Q: What does r2SCAN+rVV10 give for the reaction Si-O + CH3OH → Si-OCH3 + H-O of one molecule with one Si-O bond in Zn2SiO4 in non-crystalline form (at one 1.66 Å bond picked for a low transition state and for a low product, with the attacked Si bonded to 4 O, and the leaving O to 1 Si and 2 Zn at angles of 125° and 130° to the bond, with the molecule beside it, before it reacts) (remark: a learned potential made the glass; other bonds change too)?
A: The distance from the attacked Si to the leaving O is 1.65 Å, the distance from the attacked Si to the molecule's O is 3.02 Å, the distance from the molecule's O to the transferred H is 1.03 Å and the distance from the leaving O to the transferred H is 2.79 Å.

Q: What does DD-PBE0 give for one F atom replacing one O atom in amorphous In-Ga-Zn oxide (In:Ga:Zn atomic ratio 2:2:1) (remark: a learned potential made the glass; not checked against measurements; a lower hop is often missed; one hop doesn't show how mobile it is)?
A: The standard deviation over sites of the lowest single-hop barrier (charge +1, F moves to another place) is 0.47 eV.

Task: estimate the transition-state theory on rev-vdW-DF2//r2SCAN+rVV10 result for the reaction Si(SiH3)4(g) + H* → Si(SiH3)3* + SiH4(g) (exchange with a surface group; the two bonds swap partners) at a surface Si atom on H-covered Si(111) (1.15 nm² cell) (remark: not checked against measurements).
Answer: log10 of the rate constant of crossing the barrier in s⁻¹ (from the adsorbed state, 400 °C) -6.5, log10 of the rate constant of crossing the barrier in s⁻¹ (from the adsorbed state, 600 °C) -2.1, log10 of the rate constant of crossing the barrier in s⁻¹ (from the adsorbed state, 800 °C) 0.7 and log10 of the rate constant of crossing the barrier in s⁻¹ (from the adsorbed state, 1000 °C) 2.6

Task: estimate the TASK result for F interstitial near the amorphous Al2O3/amorphous InGaZn4O7 interface (7.0 Å from interface 1 in the amorphous InGaZn4O7 layer, with 1 In and 1 Zn nearest neighbors at charge +1 versus 1 In and 1 Zn at charge -1) (remark: one site in one model; a metastable level in HSE06; the glass itself may hold the carrier; the same calculation in HSE06 missed its lab check).
Answer: transition level above valence band of amorphous InGaZn4O7 (0/-1) 0.02 eV

Task: estimate the G0W0@ωB97X-D3(BJ)//ωB97X-D3(BJ) result for gaseous CoCl2(OH) (name: dichloro(hydroxo)cobalt) (remark: not checked against measurements).
Answer: binding energy of occupied level 25 (counted from the highest, with levels of like energy grouped) 31.7 eV

Q: What does optB88-vdW//rev-vdW-DF2 give for the reaction Rh(CH2CHCH2)(CO)2* → Rh(CH2CHCH2)(CO)* + CO* on Si-terminated MnP-type RhSi(011) (axes b < a < c) precovered with 20.2 Rh per nm² (surface cell area 1.58 nm²) (remark: the same calculation in rev-vdW-DF2 missed its lab check on clean surfaces' barriers; an adsorbed state may be short-lived; it may split as it lands; the surface itself rearranges)?
A: The activation barrier from the adsorbed reactant is 0.12 eV.

Task: estimate the r2SCAN+rVV10 result for a single Cl adatom supported on a MoTe2 monolayer sheet.
Answer: distance to the nearest Te atom (at the easiest hop's saddle) 3.07 Å, height above the clean surface's outermost atom (at the easiest hop's saddle) 2.35 Å, Bader charge (at the easiest hop's saddle) -0.61 e and magnitude of its Hirshfeld spin moment (at the easiest hop's saddle) 0.13 μB

Task: estimate the harmonic transition-state theory on rev-vdW-DF2 result for the surface reaction Cp(ads) → CHCHCHCHCH(ads) on Pt(111) (remark: this method missed its lab check on barriers).
Answer: log10 of the forward rate constant in s⁻¹ (200 °C) -1.4, log10 of the forward rate constant in s⁻¹ (300 °C) 1.2, log10 of the forward rate constant in s⁻¹ (400 °C) 3.0 and log10 of the backward rate constant in s⁻¹ (300 °C) 4.0

Task: estimate the PBEsol on r2SCAN+rVV10 geometries result for polar o-phase (Pca21) HfO2(001) with IrAl(110) top and bottom contacts shorted together (8 cation planes thick, CsCl-type IrAl strained to fit the film, abrupt single-domain model, polarization counted from cubic fluorite, polarized from bottom to top, with one O moved from the film's outermost layer into the electrode at the bottom interface, one per 79 Å², neutral cell) (remark: the same calculation in r2SCAN+rVV10 missed its lab check).
Answer: energy to move that O into the electrode 3.25 eV

Task: estimate the HSE06 result for a complex of a substitutional magnesium impurity and an interstitial hydrogen atom in cubic C (carbon) (Fd-3m, cubic) (M_tot = 1 μ_B at q = 0, M_tot = 0 μ_B at q = -1) (remark: such values missed their lab check).
Answer: relaxation energy (charge 0, from the geometry of charge -1) 0.12 eV, Huang Rhys factor (charge 0, from the geometry of charge -1) 1.4, effective phonon energy (charge 0, along the 0/-1 configuration coordinate) 87 meV, relaxation energy (charge -1, from the geometry of charge 0) 0.16 eV, Huang Rhys factor (charge -1, from the geometry of charge 0) 1.6 and effective phonon energy (charge -1, along the 0/-1 configuration coordinate) 98 meV

Task: estimate the DD-PBE0 result for one F atom replacing one O atom in amorphous In-Ga-Zn oxide (In:Ga:Zn atomic ratio 1:3:6) (n-type limit (E_F at the CBM), chemical potentials set by ½F2 and ½O2, original first shell of the O site: Ga at 1.93 Å, Zn at 1.96, 1.99 and 2.05 Å) (remark: a learned potential made the glass; not checked against measurements; one site in one model; includes a lasting rearrangement of the glass).
Answer: formation energy (charge +1) -0.44 eV

Task: estimate the TASK result for interstitial-type H defect near the interface of an orthorhombic Hf0.5Zr0.5O2(100) layer on non-crystalline Al2O3 (0.9 Å into the orthorhombic Hf0.5Zr0.5O2 from interface 2, bonded to 1 O at charge +1, bonded to 1 Al + 1 Hf + 1 Zr at charge -1) (remark: one site in one model; shallow levels aren't counted).
Answer: stable charge with the Fermi level at the VBM of orthorhombic Hf0.5Zr0.5O2 1 e and stable charge with the Fermi level at the CBM of orthorhombic Hf0.5Zr0.5O2 -1 e

Q: What does rev-vdW-DF2 give for the reaction HCHO* → HCO* + H* on Rh(111) precovered with 1.9 acac per nm² (1.57 nm² cell, acac: acetylacetonate) (remark: this method missed its lab check on clean surfaces' barriers; the clean surface's cell may differ in width)?
A: The energy of the transition state less that on the clean surface, both relative to the gas is 0.01 eV.

Task: estimate the HISS result for a normal C–C bond plus 2 extra H atoms near the interface of SiO2 with the polar faces of 4H-SiC (model 4) (4H-SiC(0001) Si-face/SiO2, interface no. 1, 1.1 Å on the semiconductor side) (remark: one site in one model; a metastable level in HSE06; the same calculation in HSE06 missed its lab check).
Answer: transition level above valence band of 4H-SiC (+1/0) 0.16 eV and transition level above valence band of 4H-SiC (-1/-2) 3.00 eV

Task: estimate the r²SCAN result for BP (F-43m) with C on 1.56% of the B sites (6.7×10²⁰ cm⁻³) (periodic array of neutral dopants, at the undoped r2SCAN lattice, no spin-orbit coupling) (remark: not checked against measurements; the mass is rough, as the band is strongly mixed).
Answer: band velocity relative to the undoped band's (corrected for the array's band folding, at the Fermi surface) 1

Task: estimate the HSE06 result for interstitial O near the Si(001)/SiO2 interface (0.4 Å into the Si from interface 1, bonded to 2 Si at charge +2, bonded to 2 Si at charge -2) (remark: one site in one model; one charge is only metastable; includes a wider rearrangement of the stack; its rebonding leaves an atom further out short of a bond; the defect moves or rebonds away from this site; this method missed its lab check).
Answer: transition level above valence band of Si (0/-1) 3.30 eV, transition level below conduction band of Si (0/-1) -2.17 eV, transition level above valence band of amorphous SiO2 (0/-1) 6.90 eV, transition level below conduction band of amorphous SiO2 (0/-1) 0.57 eV, transition level above valence band of Si (0/-2) 2.29 eV and transition level below conduction band of Si (0/-2) -1.17 eV

Q: What does HSE06 (partly with r2SCAN force constants) + T-matrix and Boltzmann transport give for Co on Si's site in zinc-blende GeSi (F-43m) (ordered model, neutral, 1 unpaired electron) (remark: the same calculation in r2SCAN missed its lab check; leaves out scattering by the defect's spin or reorientation; rough, as its electronic state depends on the k-points; the real, disordered material conducts heat much less well)?
A: The lattice thermal conductivity at 300 K (1e17 defects/cm³) is 130 W/(m K), the lattice thermal conductivity at 300 K (1e18 defects/cm³) is 117 W/(m K), the lattice thermal conductivity at 300 K (1e19 defects/cm³) is 78.1 W/(m K) and the lattice thermal conductivity at 300 K (1e20 defects/cm³) is 31.2 W/(m K).

Q: What does PBEsol on HSE06 geometries give for a substitutional cobalt impurity at the aluminum site in wurtzite aluminium nitride (P63mc, hexagonal) (-1 charge state, S = 3/2, near-C3v symmetry)?
A: The net spin on all the Al atoms is 0.11 electrons, the net spin on all the Co atoms is 2.39 electrons and the net spin on all the N atoms is 0.50 electrons.

Q: What does ωB97M-V/C-PCM//B3LYP-D4 give for Zr-O bond breaking by H2PO4⁻(aq) in ZrO2 modeled as a Zr(OH)3-OZr(OH)3 cluster (explicit solvation by 3 extra H2O, etchant conc. 1 M, alternate mechanism to the lowest found, via initial addition of the new ligand to the metal) (remark: this method missed its lab check; the metal has fewer neighbors than in many solids, so may react far more easily than its film; the metal may hold too few waters; ωB97M-V's barriers on metals are below measured ones; forms with a further bridge, which can be much lower, were left out)?
A: The Gibbs energy barrier at 25 °C (largest rise from the reactants or any minimum reached first) is 57.3 kJ/mol.

Q: What does r²SCAN give for an O atom (bonded to 2 In and 2 Zn; 3.44 Å from the defect) at an O vacancy with one H 4.3 Å away (charge -1; as H on metal; the missing O was bonded to 2 In and 2 Zn; the metals nearest to the vacant site are In at 1.7 Å, Zn at 1.9 Å, Zn at 2.0 Å, Zn at 2.6 Å and Zn at 3.3 Å) in non-crystalline In–Ga–Zn oxide with [In]:[Ga]:[Zn] = 1:1:2 (remark: such values missed their lab check; a learned potential made the glass; it may ionize in a larger cell; metals trap two of the electrons, and in HSE06 such forms are almost never as stable as charge +1; includes a lasting rearrangement of the glass)?
A: The quadrupole coupling C_Q of ¹⁷O is 2.92 MHz and the field-gradient asymmetry η is 0.07.

Task: estimate the rev-vdW-DF2 result for the reaction MoCp2Cl2* → Mo(cyclo[CCHCHCHCH])CpCl2* + H* on Mo(110) precovered with 1.7 (Cp) per nm² (surface cell area 1.75 nm²) (remark: this method missed its lab check on clean surfaces' barriers; the barrier may be too low, as DFT didn't follow the whole path; any barrier to entering the layer is left out).
Answer: energy of the transition state relative to the gas-phase reactant -2.27 eV

Q: What does G0W0@ωB97X-D3(BJ)//ωB97X-D3(BJ) give for gaseous As(SMe)3 (name: tris(methanethiolato)arsine)?
A: The binding energy of occupied level 1 (counted from the highest, with levels of like energy grouped) is 8.6 eV, the binding energy of occupied level 2 (counted from the highest, with levels of like energy grouped) is 8.8 eV, the binding energy of occupied level 3 (counted from the highest, with levels of like energy grouped) is 9.1 eV, the binding energy of occupied level 4 (counted from the highest, with levels of like energy grouped) is 10.0 eV, the binding energy of occupied level 5 (counted from the highest, with levels of like energy grouped) is 11.1 eV and the binding energy of occupied level 6 (counted from the highest, with levels of like energy grouped) is 11.3 eV.

Task: estimate the HSE06 on r2SCAN geometries result for an In atom (neighbours O at 2.05, 2.08, 2.09 and 2.13 Å; H at 2.33 Å; nearest metal Ga at 3.08 Å; 2.27 Å from the defect) at an O vacancy holding one H (charge 0; as H on metal; the missing O was bonded to 2 In and 1 Ga; nearest metals Ga at 1.8 Å, In at 2.3 Å, Zn at 2.9 Å, In at 3.0 Å and Ga at 3.1 Å) in amorphous InGaZnO4 of low density (4.75 g/cm³) (remark: not checked against measurements; a learned potential made the glass; this method's Ga and In couplings were 30 to 70% too small in two measured radicals; the isotropic part lacks core polarization; this form is never the stable one in HSE06).
Answer: isotropic ¹¹⁵In hyperfine coupling 74.7 MHz, principal ¹¹⁵In hyperfine value (smallest in size) 72.8 MHz, principal ¹¹⁵In hyperfine value (middle in size) 73.2 MHz and principal ¹¹⁵In hyperfine value (largest in size) 78.0 MHz

Q: What does HSE06 give for a substitutional scandium impurity at the hafnium site in zircon-type hafnium(IV) silicate (M_tot = 2 μ_B at q = +1, M_tot = 1 μ_B at q = 0) (remark: the same atoms are lower as another defect)?
A: The transition level above valence band (+1/0) is 0.13 eV and the transition level below conduction band (+1/0) is 7.11 eV.

Q: What does PBEsol (partly with r2SCAN force constants) + T-matrix give for Si on In's site in wurtzite InN (P63mc) (charge +1) (remark: not checked against measurements; the defect's scattering is probably a little low; a charged defect's resonance can depend on the cell's size; the host's gap nearly or wholly closes in this functional)?
A: The lowest resonant phonon-scattering frequency (sharp or broad, from the scattering phase shifts) is 4.6 THz.

Q: What does r2SCAN+rVV10 give for the band of the bend of OH bonded to Si (mixed with the Si-O stretch of OH bonded to Si; motion of the slab's own bonds; the 2nd highest in wavenumber of 3 such; one mode per cell) at the reacting site before the step Hf-O-H* + TiCl4 → Hf-O-TiCl3* + HCl (earlier: HfCl4 binds at O-H and loses Cl as HCl, then H2O replaces the grafted group's Cl with OH, releasing HCl (three times)) on α-cristobalite SiO2(101) surface with 4.9 single silanol groups per nm² (cell area 1.6 nm²)?
A: The share of the named motion in the band is 67 %.

Q: What does HSE06 give for a complex of a substitutional magnesium impurity at the gallium site and a substitutional silicon impurity at the gallium site in beta-gallium sesquioxide (C2/m, monoclinic) (charge +1, spin 1/2, on the Ga site with 4 O at a mean 1.84 Å and the Ga site with 6 O at a mean 2.00 Å, about C1 symmetry, nucleus: O with 2 Ga at 1.92 to 2.09 Å and 1 Mg at 2.14 Å, with the most spin)?
A: The principal ¹⁷O hyperfine value (smallest in size) is 76.7 MHz, the principal ¹⁷O hyperfine value (middle in size) is 79.1 MHz, the principal ¹⁷O hyperfine value (largest in size) is -311 MHz and the core-polarization part of the isotropic ¹⁷O hyperfine coupling is 110 MHz.

Task: estimate the RPBE on r2SCAN+rVV10 geometries result for a shorted capacitor of monoclinic (P21/c) ZrO2 (001) between O-ended IrO2(100) electrodes (8 cation planes thick, clamped to the polar phase's lattice, twofold axis a along the polar phase's long axis, rutile IrO2 strained to fit the film, single domain) (remark: not checked against measurements; an electrode reconstructed; an electrode reconstructed in the reference capacitor; an interface reacted in the reference capacitor; the film didn't stay polar in the reference capacitor).
Answer: energy relative to the same capacitor with a film that started polar -12 meV per formula unit

Task: estimate the RPBE result for near-interfacial oxygen vacancy in the Al2SiO5/GaN(0001) system (1.1 Å into the amorphous Al2SiO5 from interface 2, the N face, (000-1), of GaN against Al2SiO5, total charge 0, reaction: among the atoms of the O vacancy + H2, a step that breaks Al-Si and H-H and forms Al-H, Al-H, Al-H, O-Si and Si-H) (remark: one path at one site in one model; not checked against measurements).
Answer: energy of the initial state relative to the neutral site alone and H2 in the gas 0.54 eV and energy of the final state relative to the neutral site alone and H2 in the gas 0.46 eV

Task: estimate the RPBE on r2SCAN geometries result for dissolved Mg in NbSi2 (P6222) (rich limits set by the pure elements or spontaneous vacancies, ignoring other compounds) (remark: the same calculation in r2SCAN missed its lab check).
Answer: equilibrium activation energy of diffusion by Si vacancies, from its most stable site (Nb-rich) 2.24 eV and equilibrium activation energy of diffusion by Si vacancies, from its most stable site (Si-rich) 3.21 eV

Task: estimate the r²SCAN result for an O atom (bonded to 1 In and 2 Ga; to 1 In and 3 Ga without the defect; 2.86 Å from the defect) at interstitial H (charge +1; as a hydroxyl; nearest metals Ga at 2.3 Å, Ga at 2.5 Å, Ga at 2.7 Å, In at 2.9 Å and In at 3.1 Å) in amorphous In-Ga oxide (In:Ga = 1:5) (remark: such values missed their lab check; a learned potential made the glass).
Answer: quadrupole coupling C_Q of ¹⁷O 5.07 MHz and field-gradient asymmetry η 0.77

Q: What does r²SCAN give for mode I cleavage on (110) in cubic VC (vanadium(IV) carbide) (Fm-3m, cubic) (interlayer spacing 1.47 Å at the cut, mixed V/C termination on both faces) (remark: r2SCAN probably overstates the clean faces' magnetism)?
A: The largest atomic magnetic moment (at a rigid opening of 0.8 Å) is 0.53 μB, the largest atomic magnetic moment (at a rigid opening of 1.05 Å) is 0.71 μB, the largest atomic magnetic moment (at a rigid opening of 1.4 Å) is 0.92 μB, the largest atomic magnetic moment (at a rigid opening of 1.9 Å) is 1.00 μB, the largest atomic magnetic moment (at a rigid opening of 2.6 Å) is 1.03 μB and the largest atomic magnetic moment (at a rigid opening of 3.6 Å) is 1.03 μB.